formula & symmetry & method & theoretical smallest valence-to-conduction band separation at the same k-point [eV] & measured \\
\hline
thiogallate-type CdAl$_2$S$_4$ & - & r²SCAN & 3.44 & band gap = 4.2 eV (tetragonal, approximate) \\
Zr$_2$TiCl$_6$ & #8 & HSE & 1.73 & - \\